* InAlB2N4 in P3m1: DFT (PBEsol) calculated energy gap 0.7 eV